PET-OMAD-S (machine-learned potential) gives a neutral Ir-on-Zr antisite in Ga$_{5}$IrZr$_{3}$ (P31m, No. 157) (27-atom cell, μ$_{i}$ = μ$_{i}$(pure element)) an E$_{f}$ of 2.28 eV.
PBEsol gives Co$_{10}$Ir$_{3}$Rh$_{3}$ (C2, No. 5) a magnetic moment per atom of 0.95 μ_B/atom.
HSE06 predicts that Ag$_{3}$BaIn$_{3}$Sr$_{2}$Y$_{3}$ (Imm2, No. 44) (remark: doubtful: it includes the strain energy of another functional's geometry) has a formation energy from the elements of -0.31 eV atom⁻¹.
r2SCAN+rVV10 gives Ru substituting for Co in TiMnCo4 (F-43m) (1 in 16) (remark: doubtful) a density of states N(E) averaged over approximately E$_{F}$ ± 0.4 eV of 0.860 states/eV per atom, a spin polarisation of the electronic states near the Fermi level of -52.61 %, a total spin moment per cell of 36.8 μ_B and a highest spin moment of any atom of 3.803 μ_B.
r2SCAN predicts that a neutral O vacancy (next to 2 Ru and 1 W) in NbWRu2O8 (Pmmm) (36-atom cell) has a density of states N(E) averaged over approximately E$_{F}$ ± 0.4 eV of 0.533 states/eV per atom.
MACE-MPA-0 (machine-learned potential) predicts that PdNiCuIn2 (P3m1) has an arithmetic mean of the Voigt and Reuss shear moduli of 34.77 GPa, an E$_{VRH}$ of 93.06 GPa, an elastic constant C$_{11}$ of 147.3 GPa, an elastic constant C$_{12}$ of 89.26 GPa, an elastic constant C$_{13}$ of 50.51 GPa and an elastic constant C$_{33}$ of 188.3 GPa.
HSE06 predicts that a neutral vacancy on the C sublattice in CSc$_{3}$Si (Pm$\bar{3}$m, No. 221) (35-atom cell, μ$_{i}$ = μ$_{i}$(pure element)) (remark: doubtful: it includes the strain energy of another functional's geometry) has an E$_{f}$ of 2.91 eV.
MACE-MPA-0 (machine-learned potential) gives an Ag dopant on a Sn site in Ba$_{2}$CaSe$_{4}$Sn (P2/m, No. 10) (substitution level 1/4) an energy of substitution of 0.77 eV.
LAK gives Al$_{2}$GaHf (F222, No. 22) a density of states N(E) averaged over approximately E$_{F}$ ± 0.4 eV of 0.294 states/eV per atom.
r2SCAN+rVV10 predicts that the (11$\bar{2}$0) surface of CoF$_{6}$Os (R$\bar{3}$, No. 148) (5.2 Å slab) has a magnetic moment per atom of 0.88 μ_B/atom.
HSE12 gives AlCoIrTa (R3m, No. 160) a calculated maximum bandgap in the neighbourhood of the Fermi energy of 1.342 eV, a calculated energy of the lowest unoccupied state relative to the highest occupied state of 1.342 eV and a highest spin moment of any atom of 1.884 μ_B.
PET-MAD-S 1.6 (machine-learned potential) predicts that RaS$_{3}$Sr$_{2}$ (P$\bar{3}$m1, No. 164) has a softest optical mode frequency at q = 0 (negative if unstable) of 64.80 cm⁻¹.
r2SCAN predicts that a neutral vacancy on the O sublattice in At$_{2}$H$_{4}$MgO$_{2}$ (C2/m, No. 12) (36-atom cell, μ$_{i}$ = μ$_{i}$(pure element)) has an E$_{f}$ of 3.67 eV.
MACE-MPA-0 (machine-learned potential) gives a neutral Ta-on-Sn antisite in S$_{4}$Se$_{2}$Sn$_{2}$Ta (C2/m, No. 12) (27-atom cell, μ$_{i}$ = μ$_{i}$(pure element)) (remark: doubtful: it includes the strain energy of another functional's geometry) an E$_{f}$ of -1.60 eV.
r2SCAN predicts that HgZn5Te6 (P-4m2) has a calculated maximum bandgap in the neighbourhood of the Fermi energy of 1.212 eV and a calculated energy of the lowest unoccupied state relative to the highest occupied state of 1.212 eV.
r2SCAN+D3(BJ) gives Hf$_{2}$Se$_{2}$Te$_{4}$Zr (P3m1, No. 156) a density of states N(E) averaged over approximately E$_{F}$ ± 0.4 eV of 0.165 states/eV per atom.
HSE06 predicts that a neutral vacancy on the Hf sublattice in CHfSZr (R3m, No. 160) (28-site supercell) has a density of states N(E) averaged over approximately E$_{F}$ ± 0.4 eV of 0.275 states/eV per atom.
HSE06 predicts that a neutral Y-on-Ru antisite (site 1 of 2) in O$_{6}$RuY$_{3}$ (R$\bar{3}$, No. 148) (40-site supercell) has a calculated energy of the lowest unoccupied state relative to the highest occupied state of 0.649 eV, a total spin moment per cell of 3 μ_B and a highest spin moment of any atom of 1.272 μ_B.
HSE06 gives a neutral Ag-on-Sn antisite (4-fold site) in Ba2Ag4Sn3Ge (P-4m2) (30-atom cell, from the pure elements) (remark: doubtful: it includes the strain energy of another functional's geometry) an E$_{f}$ of 0.47 eV.
optPBE-vdW gives GaInPd$_{2}$ (P6$_{3}$/mmc, No. 194) a calculated E$_{gap}$ of 0.00 eV.
PBEsol+DMFT predicts that the (100) surface of Ca$_{2}$Ni$_{2}$Zn (Immm, No. 71) (4.1 Å slab) has a largest long-lived d-shell local moment in the paramagnetic state of 0.074 μ_B, a largest instantaneous d-shell magnetic moment of 0.858 μ_B and a quasiparticle mass renormalisation of 1.179.
PBEsol predicts that the (110) surface of GaMn$_{2}$Mo (Fm$\bar{3}$m, No. 225) (6.2 Å slab) has a magnetic moment per atom of 0.74 μ_B/atom.
HSE06 gives the (100) surface of Mg$_{4}$NiO$_{5}$ (C2/m, No. 12) (4.3 Å slab) (remark: doubtful) a work function of 4.17 eV.
r2SCAN gives the (010) surface of Y3CoTe (P21/m) (9.7 Å film) a density of states N(E) averaged over approximately E$_{F}$ ± 0.2 eV of 0.846 states/eV per atom.